Simulation summary

1. monoclinic Al2Cu2Se3S [C2, no. 5], vanadium replacing Cu: HSE06 hybrid DFT transition level above valence band (+1/0) 1.74 eV, transition level below conduction band (+1/0) 0.72 eV, transition level above valence band (0/-1) 2.46 eV, transition level below conduction band (0/-1) 0.00 eV
2. monoclinic HfO2 [P21/c, no. 14], O monovacancy neighboring S replacing O: PBE0 (remark: S_O–v_O(+8) is lower with its parts further apart; S_O–v_O(+8) has rearranged away from the named sites; S_O–v_O(+8) may not be converged; S_O–v_O(+6) is lower with its parts further apart; S_O–v_O(+6) has rearranged away from the named sites; S_O–v_O(+6) may not be converged; the host may rearrange around S_O–v_O(+6); the host may rearrange around S_O–v_O(+8); a level of S_O–v_O may be missing) transition level above valence band (+8/+6) 0.99 eV
3. α-quartz SiO2 [P3221], Zr on Si's site next to a vacancy of O: r2SCAN meta-GGA (remark: Zr_Si–v_O(+2) may not be converged) transition level above valence band (+2/0) 2.47 eV
4. LiAl(NH2)4 [P21/c], Li vacancy: DD-RSH-CAM (remark: further charges may be stable) transition level above valence band (0/-1) 3.09 eV, transition level below conduction band (0/-1) 4.34 eV
5. monoclinic Tl3BSe3 [P21/m, no. 11], Se on the Tl site, 4f position, fractional coordinates 0.27, 0.56, 0.67: r2SCAN+rVV10 with HSE06 band edges (remark: further charges may be stable) transition level above valence band (+1/0) 1.23 eV, transition level below conduction band (+1/0) 0.01 eV
6. 4H-SiC, silicon–carbon divacancy: HSE06 hybrid DFT transition level above valence band (+1/0) 1.03 eV, transition level below conduction band (+1/0) 2.11 eV, transition level above valence band (0/-1) 1.98 eV, transition level below conduction band (0/-1) 1.16 eV, transition level above valence band (-1/-2) 2.33 eV, transition level below conduction band (-1/-2) 0.81 eV
7. wurtzite GaSb [P63mc], O on Sb's site: HSE06 hybrid DFT transition level above valence band (+1/-1) 0.35 eV, transition level below conduction band (+1/-1) 0.39 eV
8. monoclinic TiBa2S4 [P21/m, no. 11], Cl replacing S, 2e site (0.63, 0.25, 0.95): r2SCAN+rVV10 with HSE06 band edges (remark: further charges may be stable) transition level above valence band (+1/0) 2.50 eV, transition level below conduction band (+1/0) 0.81 eV
9. monoclinic ZrO2 [P21/c], Al on Zr's site next to Mg on Zr's site: PBE0 (remark: the host may rearrange around Al_Zr–Mg_Zr(+2); the host may rearrange around Al_Zr–Mg_Zr(+1)) transition level above valence band (+2/+1) 0.73 eV
10. BaTe3 [P-421m], Sb on Te's site, site 2c at 0 0.5 0.12: HSE06 hybrid DFT transition level above valence band (+1/0) 0.41 eV, transition level below conduction band (+1/0) 1.09 eV, transition level above valence band (0/-1) 0.63 eV, transition level below conduction band (0/-1) 0.87 eV
11. Y4N2S3 [Pnnm], F on S's site, site 4g at 0.3 0.8 0: HSE06 hybrid DFT (remark: further charges may be stable) transition level above valence band (+1/0) 2.07 eV, transition level below conduction band (+1/0) 0.05 eV
12. Mg6SeS5 [C2/m], S vacancy, site 4g at 0 0.33 0: HSE06 hybrid DFT (remark: further charges may be stable) transition level above valence band (+2/+1) 2.25 eV, transition level below conduction band (+2/+1) 1.29 eV, transition level above valence band (+1/0) 2.51 eV, transition level below conduction band (+1/0) 1.03 eV
13. chalcopyrite MgSiAs2, Al replacing Mg: r2SCAN with HSE06 band edges (remark: further charges may be stable) transition level above valence band (+1/0) 1.77 eV, transition level below conduction band (+1/0) 0.04 eV
14. defect spinel Ti3Zn2O8, native O interstitial: HSE06 hybrid DFT transition level above valence band (+3/+2) 0.89 eV, transition level below conduction band (+3/+2) 3.52 eV, transition level above valence band (+2/+1) 1.04 eV, transition level below conduction band (+2/+1) 3.37 eV, transition level above valence band (+1/0) 1.38 eV, transition level below conduction band (+1/0) 3.03 eV
15. monoclinic BiLaBa2O6 [C2/m, no. 12], N replacing O, 8j, frac. coords. 0.04 0.26 0.31: DD-RSH-CAM transition level above valence band (+3/+2) 0.53 eV, transition level below conduction band (+3/+2) 4.10 eV, transition level above valence band (0/-1) 2.87 eV, transition level below conduction band (0/-1) 1.76 eV
16. cubic In2O3, Mo replacing In neighboring Ga replacing In: r2SCAN meta-GGA transition level above valence band (+3/+2) 1.12 eV, transition level above valence band (+2/+1) 1.85 eV